Within GGA-PBE, a sheet of WSSe (remark: doubtful) is found to have an EA of 4.07 eV. Within GGA-PBE, a 2D slab of cobaltous chloride (+1.2% in-plane biaxial strain) is found to have an EA of 5.94 eV.